Hf2Zr2TiC3N2 (P-6m2, no. 187); DFT (r2SCAN); shear modulus: 156 GPa; Young modulus: 387 GPa
ScHf3Pt4Ge4 (P-43m); DFT (LDA); shear modulus: 52 GPa; Young modulus: 140 GPa
NaNbSe2 (P63/mmc); r²SCAN+rVV10; shear modulus: 46 GPa; Young modulus: 113 GPa
wurtzite BeO (P63mc); r²SCAN+U; shear modulus: 167 GPa; Young modulus: 402 GPa; vs lab value: shear modulus = 162 GPa (bromellite, isotropic average), Young's modulus = 310 GPa (ceramic)
Ni3Te (Cmcm, no. 63); DFT (r2SCAN); shear modulus: 34 GPa; Young modulus: 95 GPa
LiY4GaSi2 (I4/mcm, no. 140); DFT (r2SCAN); shear modulus: 40 GPa; Young modulus: 100 GPa
Ce7Cu2O16 (Fddd, no. 70); r²SCAN+U; shear modulus: 70 GPa; Young modulus: 185 GPa
Na2Ti2As2O (I4/mmm, no. 139); DFT (r2SCAN); shear modulus: 41 GPa; Young modulus: 102 GPa